{"formula": "Ac2S3", "sg": "R-3c", "case": "temperature: 300", "xc": "r²SCAN", "lattice thermal conductivity in its best direction at 300 K by the Boltzmann equation in r2SCAN [W/(m K)]": 3.55, "mean lattice thermal conductivity with one isotope of each element at 300 K by the Boltzmann equation in r2SCAN [W/(m K)]": 3.41, "share of the heat-carrying phonons' scattering that is by four-phonon collisions at 300 K by the Boltzmann equation in r2SCAN [%]": 6.0, "free path beyond which half of the heat is carried at 300 K by the Boltzmann equation in r2SCAN [nm]": 84.4, "lattice thermal conductivity along a at 300 K by the Boltzmann equation in r2SCAN [W/(m K)]": 3.55, "lattice thermal conductivity along b at 300 K by the Boltzmann equation in r2SCAN [W/(m K)]": 3.55}
{"formula": "Mg3K6As4S14", "sg": "I2_13", "case": "temperature: 300", "xc": "r²SCAN", "lattice thermal conductivity in its best direction at 300 K by the Boltzmann equation in r2SCAN [W/(m K)]": 0.47, "mean lattice thermal conductivity with one isotope of each element at 300 K by the Boltzmann equation in r2SCAN [W/(m K)]": 0.47, "share of the heat-carrying phonons' scattering that is by four-phonon collisions at 300 K by the Boltzmann equation in r2SCAN [%]": 14.1, "free path beyond which half of the heat is carried at 300 K by the Boltzmann equation in r2SCAN [nm]": 19.6, "lattice thermal conductivity along a at 300 K by the Boltzmann equation in r2SCAN [W/(m K)]": 0.47, "lattice thermal conductivity along b at 300 K by the Boltzmann equation in r2SCAN [W/(m K)]": 0.47}
{"formula": "Te7S2", "sg": "C2", "case": "temperature: 300", "xc": "r²SCAN+rVV10", "lattice thermal conductivity in its best direction at 300 K by the Boltzmann equation in r2SCAN [W/(m K)]": 1.47, "mean lattice thermal conductivity with one isotope of each element at 300 K by the Boltzmann equation in r2SCAN [W/(m K)]": 1.11, "share of the heat-carrying phonons' scattering that is by four-phonon collisions at 300 K by the Boltzmann equation in r2SCAN [%]": 7.6, "free path beyond which half of the heat is carried at 300 K by the Boltzmann equation in r2SCAN [nm]": 18.7, "lattice thermal conductivity along a at 300 K by the Boltzmann equation in r2SCAN [W/(m K)]": 0.83, "lattice thermal conductivity along b at 300 K by the Boltzmann equation in r2SCAN [W/(m K)]": 1.01}
{"formula": "wurtzite BeTe", "case": "temperature: 300", "xc": "r²SCAN", "lattice thermal conductivity in its best direction at 300 K by the Boltzmann equation in r2SCAN [W/(m K)]": 61.43, "mean lattice thermal conductivity with one isotope of each element at 300 K by the Boltzmann equation in r2SCAN [W/(m K)]": 119.30, "share of the heat-carrying phonons' scattering that is by four-phonon collisions at 300 K by the Boltzmann equation in r2SCAN [%]": 10.3, "free path beyond which half of the heat is carried at 300 K by the Boltzmann equation in r2SCAN [nm]": 138.4, "lattice thermal conductivity along a at 300 K by the Boltzmann equation in r2SCAN [W/(m K)]": 61.43, "lattice thermal conductivity along b at 300 K by the Boltzmann equation in r2SCAN [W/(m K)]": 61.43}